{"compound": "RuAl(110) (clean surface)", "system": "C atom (in CH3AlCl; bonded to 3 H and Al) of reacted AlMeCl2 (split into CH3AlCl (on Ru) and Cl (on Al and Ru)), coverage 1.00 per nm²", "method": "PBEsol ΔSCF on r2SCAN+rVV10 geometries", "remark": "its lab check passed, but had no case like this; other products may be lower", "carbon 1s electron binding energy below the Fermi level after calibration against a single experimental peak [eV]": 283.21}
{"compound": "fivefold site of ScF3(100)", "system": "reaction Sc* + 3 F* → Sc vacancy + ScF3(g) at a top Sc atom (originally bonded to 5 F), 1.62 nm² cell", "method": "ωB97M-V//r2SCAN+rVV10", "remark": "not checked against measurements; the vacancy's form may be peculiar to r2SCAN+rVV10", "energy to desorb the etch product [eV]": 5.45}
{"compound": "hydrogenated amorphous silicon carbonitride (SiCN:H) with 39% H (modelled as Si36N22C28H54)", "system": "reaction Si-C + HF → Si-F + H-C of one molecule with one Si-C bond, at one 1.89 Å bond picked as typical, with the attacked Si bonded to 3 N and 1 C, and the leaving C to 2 H and 2 Si at angles of 107°, 110° and 115° to the bond", "method": "r2SCAN on r2SCAN+rVV10 geometries", "remark": "not checked against measurements; the glass is a bond-switching model", "relative energy ΔE of the reactant complex (free gas + empty glass = 0) [eV]": -0.26}
{"compound": "otherwise H-terminated 4H-SiC(000-1) with bilayer steps", "system": "reaction SiH2(g) → SiH2* (addition to dangling bonds; the Si atom bridges the two sites) at two neighbouring atoms of a step's edge (bare Si and bare Si), 2.62 nm² cell", "method": "r2SCAN+rVV10", "remark": "a structure isn't fully relaxed; its electronic state is in doubt; one of the step's bonds has already formed", "zero-point vibrational contribution to ΔE_ads in the pre-reaction state [eV]": 0.12}
{"compound": "cleavage of the SiCl(PH3)–Cl bond in gas-phase SiCl2(PH3)", "method": "ωB97M-V//ωB97X-D3(BJ)", "remark": "not checked against measurements", "0 K bond dissociation energy [eV]": 4.24}
{"compound": "2×1-reconstructed Si(001), otherwise H-terminated", "system": "reaction Br* + H* → HBr(g) (recombinative desorption) at neighbouring atoms of two dimers in one row (Si-Br and Ge-H), 2.36 nm² cell", "method": "r2SCAN+rVV10", "remark": "not checked against measurements", "ΔE to the non-interacting products (reaction energy) [eV]": 2.94}
{"compound": "borophosphosilicate glass (Si28B6P4O75, B:P:Si = 3:2:14)", "system": "reaction B-O + NH3 → B-NH2 + H-O of one molecule with one B-O bond, at one 1.35 Å bond picked as typical, with the attacked B bonded to 3 O, and the leaving O to 1 B and 1 Si at an angle of 149° to the bond, before the molecule comes", "method": "r2SCAN+rVV10", "remark": "the glass is a bond-switching model", "Bader effective charge of the B being attacked [e]": 2.44, "AIM charge on the departing oxygen atom [e]": -1.63}
{"compound": "MoSi2", "space_group": "I4/mmm", "system": "free-standing 0.78 nm thick (001) film, 6 atomic layers, both faces Si-terminated and cut 1.29 Å above the next Mo layer, with 9.7 H atoms/nm² adsorbed in an ordered layer on the top face, 300 K, current along [110]", "method": "RPBE on rescaled r2SCAN geometries", "remark": "not checked against measurements", "Sharvin conductance per unit width [G₀/nm]": 6.72, "Sharvin conductance per unit area [×10¹⁵ S/m²]": 0.661, "ballistic conductance per unit area relative to bulk": 5.71, "conductivity relative to bulk at the same constant relaxation time": 3.64}
{"compound": "the aqueous cleavage of the Si-Ge bond of Si(GeH3)2(OH)-GeH3 (a cluster model of SiGe) by HF", "system": "3 further explicit waters, etchant at 1 mol/L, associative path", "method": "B3LYP-D4/C-PCM", "remark": "this method missed its lab check; ωB97M-V's barriers for Ge and SiGe are far above those from measured etch rates", "ΔG(lower → upper point) at T = 25 °C using the barrier-determining pair from ωB97M-V [kJ mol⁻¹]": 87.3}
{"compound": "a-SiO2 with a surface OH coverage of 4.1 per nm²", "system": "H2 adsorbed on a full inhibitor layer of 1,2,4-triazole (bound by triazole + OH* → C2H2N3* + H2O; 3.4 per nm²), 1.45 nm² cell, gas at 10 Pa", "method": "transition-state theory on r2SCAN+rVV10", "remark": "this method missed its lab check on layers' densities and losses; one patch of a glass that a learned potential made; the slab has a lower form", "base-10 logarithm of the equilibrium fractional coverage of the intact adsorbate at 250 °C, without reactions": -8.0}
{"compound": "supported Cu_6 cluster on bare GaAs(110)", "method": "r2SCAN+rVV10", "remark": "this method missed its lab check; reactions weren't searched for, so a lower one may exist", "energy of the surface-bond-breaking configuration relative to the lowest-energy intact configuration [eV]": -0.20}
{"compound": "gas-phase dissociative ionization e⁻ + Mg(OH)(OEt) → Mg(OH) + OEt⁺ (rearranged) + 2 e⁻", "method": "CCSD(T)//ωB97X-D3(BJ)", "remark": "not checked against measurements", "thermochemical threshold Eth(0 K) [eV]": 10.47}
{"compound": "reaction Ni(tmeda)Cl2(g) + 5 SiH2I2(g) → NiSi2(s) + tmeda(g) + 1/2 SiCl4(g) + 5/2 SiI4(g) + 5 H2(g)", "system": "tmeda: tetramethylethylenediamine", "method": "ωB97M(2) with measured sublimation enthalpies and rev-vdW-DF2's formation energy of the solid", "remark": "the same calculation in ωB97M-V missed its lab check", "enthalpy change of the reaction at 298 K [eV]": -1.49}
{"compound": "wurtzite Al0.75Sc0.25N with Ca on 6.25% of the cation sites and compensating vacancies on 2.08% of the N sites", "system": "stress-free, one quasi-random Al33Sc12Ca3N47 cell", "method": "hybrid DFT (HSE06)", "remark": "not checked against measurements", "a-axis lattice parameter [Å]": 3.280, "cell length c [Å]": 4.961}
{"compound": "clean ruthenium (0001) surface", "system": "HfCl4 adsorbed on a full inhibitor layer of 1,3-dimethylimidazol-2-ylidene (bound by IMe → C5H7N2* + ½ H2; 3.8 per nm²), less one molecule per cell,, 1.57 nm² cell", "method": "optB88-vdW//r2SCAN+rVV10", "remark": "not checked against measurements", "adsorption energy of the intact molecule, negative when bound [eV]": -0.96}
{"compound": "gaseous PtBr3⁺", "system": "singlet, cation of: platinum tribromide", "method": "PBE0-D3(BJ)//ωB97X-D3(BJ)", "electronic energy of the triplet state with respect to the singlet state [eV]": 0.17}